Relaxed structures from a DFT study of CH3CH2OH adsorbed on Mo(110) precovered with 2.3 (Cp) per nm²

They can include metastable forms and reference structures, such as a clean host or a free molecule. Learned potentials proposed many of the starting structures, and made any amorphous part.

A slab (C22H26Mo100O), relaxed in rev-vdW-DF2 with the first 50 atoms held:
149
Lattice="13.6343 0 0 -4.5448 12.8545 0 0 0 25" pbc="T T F"
Mo 0 0 6
Mo 2.727 0 6
Mo 5.454 0 6
Mo 8.181 0 6
Mo 10.907 0 6
Mo -0.909 2.571 6
Mo 1.818 2.571 6
Mo 4.545 2.571 6
Mo 7.272 2.571 6
Mo 9.998 2.571 6
Mo -1.818 5.142 6
Mo 0.909 5.142 6
Mo 3.636 5.142 6
Mo 6.363 5.142 6
Mo 9.089 5.142 6
Mo -2.727 7.713 6
Mo 0 7.713 6
Mo 2.727 7.713 6
Mo 5.454 7.713 6
Mo 8.181 7.713 6
Mo -3.636 10.284 6
Mo -0.909 10.284 6
Mo 1.818 10.284 6
Mo 4.545 10.284 6
Mo 7.272 10.284 6
Mo 0.909 1.286 8.226
Mo 3.636 1.286 8.226
Mo 6.363 1.286 8.226
Mo 9.089 1.286 8.226
Mo 11.816 1.286 8.226
Mo 0 3.856 8.226
Mo 2.727 3.856 8.226
Mo 5.454 3.856 8.226
Mo 8.181 3.856 8.226
Mo 10.907 3.856 8.226
Mo -0.909 6.427 8.226
Mo 1.818 6.427 8.226
Mo 4.545 6.427 8.226
Mo 7.272 6.427 8.226
Mo 9.999 6.427 8.226
Mo -1.818 8.998 8.226
Mo 0.909 8.998 8.226
Mo 3.636 8.998 8.226
Mo 6.363 8.998 8.226
Mo 9.089 8.998 8.226
Mo -2.727 11.569 8.226
Mo 0 11.569 8.226
Mo 2.727 11.569 8.226
Mo 5.454 11.569 8.226
Mo 8.181 11.569 8.226
Mo 1.823 2.585 10.445
Mo 7.277 2.551 10.421
Mo 3.643 5.142 10.4
Mo 9.07 5.131 10.442
Mo 0 7.736 10.419
Mo 5.465 7.728 10.434
Mo -0.9 10.291 10.441
Mo 4.553 10.289 10.441
Mo 7.289 10.299 10.426
Mo 9.085 12.844 10.44
Mo 8.164 0.007 10.454
Mo 10.896 0.009 10.467
Mo -0.901 2.557 10.463
Mo 4.558 2.556 10.454
Mo 9.993 2.588 10.464
Mo 6.369 5.142 10.471
Mo 11.813 5.135 10.503
Mo 0.894 5.155 10.467
Mo -2.695 7.704 10.453
Mo 2.74 7.698 10.462
Mo 8.205 7.718 10.454
Mo -3.622 10.277 10.467
Mo 1.829 10.289 10.472
Mo -1.821 12.85 10.478
Mo 0.891 12.847 10.459
Mo 5.445 3.853 12.523
Mo 0.942 8.968 12.536
Mo 11.782 1.275 12.564
Mo 2.716 3.813 12.588
Mo 10.951 3.861 12.599
Mo 1.783 6.438 12.55
Mo 6.355 8.985 12.596
Mo 9.114 9.006 12.593
Mo -2.728 11.506 12.553
Mo 2.767 11.542 12.566
Mo 8.185 11.534 12.573
Mo 5.44 11.573 12.569
Mo 0.876 1.229 12.706
Mo 3.613 1.312 12.678
Mo 6.357 1.26 12.687
Mo 9.108 1.271 12.68
Mo 0.073 3.824 12.71
Mo 8.14 3.8 12.695
Mo 4.521 6.386 12.68
Mo 9.908 6.374 12.669
Mo 7.235 6.462 12.674
Mo -1.847 8.92 12.657
Mo 3.688 9.001 12.703
Mo -0.015 11.522 12.661
Mo -0.829 6.458 12.758
C 2.863 2.689 14.632
C 6.534 3.14 14.623
C 1.635 3.569 14.643
C -1.677 7.696 14.641
C 6.487 7.901 14.642
C 10.445 7.868 14.567
C 5.249 8.76 14.641
C 10.894 5.561 14.707
C 6.02 6.499 14.739
C 4.098 7.83 14.743
C 7.827 1.214 14.789
C 2.376 1.292 14.75
C 6.444 1.681 14.831
C 8.718 2.38 14.789
C 0.473 2.652 14.762
C -1.419 6.234 14.824
C 9.837 6.552 14.828
H -1.033 10.864 14.789
C 0.945 1.298 14.946
C 7.914 3.595 14.853
H 5.684 3.785 14.905
C 4.582 6.478 14.916
H 9.977 8.747 15.038
O -0.182 11.32 15.046
H 10.757 4.543 15.104
H 8.138 0.264 15.219
H 2.993 0.489 15.166
H 9.723 2.332 15.212
H -0.485 2.965 15.188
H 3.713 2.998 15.249
H 6.635 5.717 15.188
H 3.13 8.129 15.157
H 5.257 9.678 15.236
H 1.658 4.48 15.252
H 7.336 8.228 15.251
H -1.089 8.364 15.277
H 0.807 9.486 15.263
H 2.515 11.242 15.347
H 0.379 0.503 15.427
H 5.676 1.206 15.445
H 4.031 5.69 15.429
H 8.922 6.428 15.409
H 8.191 4.442 15.484
H -0.696 5.898 15.575
C 0.602 10.405 15.855
C 1.898 11.067 16.247
H 0.003 10.13 16.74
H 1.721 12.026 16.755
H 2.467 10.409 16.921

A slab (C22H26Mo100O), relaxed in rev-vdW-DF2 with the first 50 atoms held:
149
Lattice="13.6343 0 0 -4.5448 12.8545 0 0 0 25" pbc="T T F"
Mo 0 0 6
Mo 2.727 0 6
Mo 5.454 0 6
Mo 8.181 0 6
Mo 10.907 0 6
Mo -0.909 2.571 6
Mo 1.818 2.571 6
Mo 4.545 2.571 6
Mo 7.272 2.571 6
Mo 9.998 2.571 6
Mo -1.818 5.142 6
Mo 0.909 5.142 6
Mo 3.636 5.142 6
Mo 6.363 5.142 6
Mo 9.089 5.142 6
Mo -2.727 7.713 6
Mo 0 7.713 6
Mo 2.727 7.713 6
Mo 5.454 7.713 6
Mo 8.181 7.713 6
Mo -3.636 10.284 6
Mo -0.909 10.284 6
Mo 1.818 10.284 6
Mo 4.545 10.284 6
Mo 7.272 10.284 6
Mo 0.909 1.286 8.226
Mo 3.636 1.286 8.226
Mo 6.363 1.286 8.226
Mo 9.089 1.286 8.226
Mo 11.816 1.286 8.226
Mo 0 3.856 8.226
Mo 2.727 3.856 8.226
Mo 5.454 3.856 8.226
Mo 8.181 3.856 8.226
Mo 10.907 3.856 8.226
Mo -0.909 6.427 8.226
Mo 1.818 6.427 8.226
Mo 4.545 6.427 8.226
Mo 7.272 6.427 8.226
Mo 9.999 6.427 8.226
Mo -1.818 8.998 8.226
Mo 0.909 8.998 8.226
Mo 3.636 8.998 8.226
Mo 6.363 8.998 8.226
Mo 9.089 8.998 8.226
Mo -2.727 11.569 8.226
Mo 0 11.569 8.226
Mo 2.727 11.569 8.226
Mo 5.454 11.569 8.226
Mo 8.181 11.569 8.226
Mo -0.004 0.008 10.437
Mo 7.271 2.571 10.429
Mo 12.727 2.557 10.435
Mo 6.361 5.12 10.43
Mo 3.616 5.157 10.443
Mo -2.706 7.718 10.435
Mo 2.735 7.729 10.437
Mo -0.917 10.277 10.409
Mo 7.271 10.283 10.439
Mo 0.89 12.853 10.447
Mo 8.159 0.022 10.459
Mo 1.825 2.564 10.457
Mo 4.535 2.571 10.479
Mo 10.005 2.566 10.466
Mo 0.897 5.127 10.45
Mo 9.062 5.141 10.458
Mo 11.799 5.137 10.452
Mo 0.024 7.704 10.466
Mo 5.476 7.714 10.476
Mo 8.187 7.713 10.497
Mo 1.816 10.283 10.468
Mo 4.533 10.295 10.473
Mo 9.972 10.288 10.474
Mo 6.371 12.843 10.453
Mo -1.839 12.853 10.46
Mo 5.416 3.911 12.536
Mo 4.564 6.404 12.529
Mo -1.777 9.022 12.525
Mo 5.428 11.628 12.537
Mo 9.117 1.302 12.557
Mo 0.014 3.905 12.593
Mo 8.208 3.929 12.626
Mo 10.884 3.852 12.587
Mo 9.032 8.946 12.621
Mo 0.938 9.04 12.564
Mo 3.626 9.044 12.626
Mo 6.344 9.022 12.604
Mo -2.729 11.489 12.57
Mo 0.011 11.608 12.615
Mo 0.9 1.258 12.654
Mo 3.643 1.254 12.685
Mo 11.816 1.299 12.68
Mo 6.399 1.356 12.687
Mo 2.679 3.89 12.687
Mo -0.866 6.419 12.686
Mo 1.851 6.488 12.7
Mo 10.088 6.481 12.668
Mo 2.693 11.602 12.713
Mo 8.184 11.57 12.711
Mo 7.18 6.383 12.796
C 9.573 4.963 14.538
C 1.134 4.164 14.641
C -0.117 5.007 14.649
C 8.056 5.107 14.636
O 5.132 8.863 14.608
C -3.863 12.098 14.632
C -0.141 12.781 14.64
C 4.902 1.32 14.748
C 9.08 7.258 14.692
C 1.083 11.894 14.651
C 2.251 12.805 14.742
C 12.161 0.088 14.799
C 0.83 0.708 14.786
C 13.088 1.231 14.755
C 2.271 5.107 14.753
C 10.164 6.286 14.817
C 0.336 6.415 14.755
H 5.341 7.904 14.772
C 6.336 1.311 14.924
C 1.77 6.446 14.942
C 7.775 6.555 14.865
H -3.046 11.407 14.92
C 8.385 11.708 14.886
H 10.06 4.082 14.991
H 9.208 8.28 15.09
H 11.156 0.173 15.213
H 4.298 2.13 15.169
H 12.83 2.181 15.224
H 7.477 4.397 15.241
H 3.247 4.815 15.151
H -0.287 7.216 15.165
H 3.215 12.492 15.157
H 1.143 3.258 15.252
H -0.96 4.67 15.264
H 1.053 10.996 15.277
H -0.992 12.477 15.256
H 6.906 2.093 15.421
H 11.057 6.429 15.427
H 2.314 7.257 15.42
H 5.247 10.714 15.444
H 1.586 1.137 15.451
H 8.075 10.831 15.454
H 7.12 6.844 15.696
C 5.191 9.681 15.823
H 3.057 9.684 16.098
H 6.131 9.442 16.347
C 3.966 9.46 16.679
H 3.908 8.423 17.043
H 3.993 10.127 17.555

A slab (C22H26Mo100O), relaxed in rev-vdW-DF2 with the first 50 atoms held:
149
Lattice="13.6343 0 0 -4.5448 12.8545 0 0 0 25" pbc="T T F"
Mo 0 0 6
Mo 2.727 0 6
Mo 5.454 0 6
Mo 8.181 0 6
Mo 10.907 0 6
Mo -0.909 2.571 6
Mo 1.818 2.571 6
Mo 4.545 2.571 6
Mo 7.272 2.571 6
Mo 9.998 2.571 6
Mo -1.818 5.142 6
Mo 0.909 5.142 6
Mo 3.636 5.142 6
Mo 6.363 5.142 6
Mo 9.089 5.142 6
Mo -2.727 7.713 6
Mo 0 7.713 6
Mo 2.727 7.713 6
Mo 5.454 7.713 6
Mo 8.181 7.713 6
Mo -3.636 10.284 6
Mo -0.909 10.284 6
Mo 1.818 10.284 6
Mo 4.545 10.284 6
Mo 7.272 10.284 6
Mo 0.909 1.286 8.226
Mo 3.636 1.286 8.226
Mo 6.363 1.286 8.226
Mo 9.089 1.286 8.226
Mo 11.816 1.286 8.226
Mo 0 3.856 8.226
Mo 2.727 3.856 8.226
Mo 5.454 3.856 8.226
Mo 8.181 3.856 8.226
Mo 10.907 3.856 8.226
Mo -0.909 6.427 8.226
Mo 1.818 6.427 8.226
Mo 4.545 6.427 8.226
Mo 7.272 6.427 8.226
Mo 9.999 6.427 8.226
Mo -1.818 8.998 8.226
Mo 0.909 8.998 8.226
Mo 3.636 8.998 8.226
Mo 6.363 8.998 8.226
Mo 9.089 8.998 8.226
Mo -2.727 11.569 8.226
Mo 0 11.569 8.226
Mo 2.727 11.569 8.226
Mo 5.454 11.569 8.226
Mo 8.181 11.569 8.226
Mo 2.735 0.017 10.438
Mo 5.454 0.005 10.447
Mo 1.833 2.575 10.446
Mo 4.56 2.582 10.447
Mo 10.015 2.578 10.436
Mo 6.358 5.136 10.43
Mo -2.723 7.709 10.449
Mo 0.007 7.685 10.433
Mo 8.19 7.732 10.444
Mo -3.625 10.288 10.415
Mo 1.805 10.286 10.421
Mo 3.632 12.834 10.445
Mo 10.884 0.011 10.456
Mo -0.888 2.56 10.47
Mo 7.296 2.563 10.474
Mo 0.897 5.134 10.454
Mo 11.796 5.144 10.457
Mo 3.609 5.158 10.485
Mo 9.078 5.151 10.479
Mo 2.716 7.728 10.464
Mo 5.471 7.699 10.47
Mo -0.918 10.278 10.474
Mo 4.552 10.264 10.469
Mo 7.258 10.299 10.466
Mo 9.092 12.842 10.46
Mo 5.484 3.841 12.549
Mo 8.207 3.861 12.546
Mo 4.559 6.412 12.54
Mo 8.12 11.595 12.541
Mo 3.614 1.242 12.61
Mo 11.844 1.294 12.558
Mo 0.038 3.828 12.566
Mo 10.935 3.883 12.57
Mo -1.789 8.942 12.557
Mo 3.649 8.934 12.59
Mo 9.076 8.955 12.581
Mo 0.928 9.056 12.648
Mo 2.73 11.605 12.588
Mo 0.944 1.278 12.696
Mo 6.405 1.256 12.665
Mo 9.132 1.317 12.705
Mo 2.72 3.857 12.654
Mo 7.252 6.389 12.716
Mo -0.877 6.463 12.658
Mo 9.996 6.462 12.702
Mo 6.404 9.006 12.713
Mo -2.777 11.513 12.653
Mo 5.402 11.545 12.712
Mo -0.045 11.611 12.659
Mo 1.806 6.399 12.793
C 3.651 0.091 14.627
C 2.412 0.959 14.622
C 0.263 6.651 14.647
C 9.243 7.874 14.64
C -0.303 8.064 14.578
C 2.055 8.193 14.566
C 8.012 8.75 14.635
C 3.835 11.825 14.639
C 2.604 12.695 14.64
C 1.258 0.037 14.72
C 7.63 1.24 14.75
C -1.384 11.542 14.706
C 8.758 6.478 14.764
C 6.851 7.833 14.756
C 0.834 8.992 14.769
C 4.992 12.745 14.756
C 9.062 1.242 14.945
H 5.085 4.258 14.888
H 2.78 4.967 14.862
C 7.324 6.478 14.949
C 1.743 6.757 14.887
H 3.026 8.596 14.922
C -2.815 11.538 14.891
O 3.006 3.995 14.975
H 0.291 0.349 15.127
H -1.236 8.296 15.113
H -0.784 10.739 15.132
H 2.405 1.871 15.222
H 7.016 2.049 15.157
H 9.373 5.677 15.185
H -0.264 5.879 15.222
H 5.894 8.15 15.184
H 8.031 9.665 15.238
H 3.816 10.914 15.247
H 5.957 12.432 15.168
H 4.465 0.391 15.296
H 10.093 8.194 15.253
H 1.761 12.372 15.258
H 9.627 2.038 15.426
H -3.378 10.739 15.37
H 6.775 5.698 15.472
H 0.819 9.837 15.462
C 4.302 3.864 15.587
H 4.472 2.784 15.706
H 2.142 6.362 15.832
H 4.28 5.689 16.765
C 4.377 4.601 16.91
H 5.347 4.411 17.393
H 3.58 4.264 17.588
